compound & theory & stretched Ru-C bond length in the TS geometry (bond breaking) [angstrom] & absolute value of the transition-state imaginary frequency, frozen slab [cm-1] & net adsorbate charge at the transition state from Bader analysis [e] & ZPE correction to E$_{a}$,fwd [eV] \\
\hline
reaction Ru(EtCp)* → Ru* + (EtCp)* on Ru(10-15) & rev-vdW-DF2 & 3.08 & 54 & -0.46 & -0.06 \\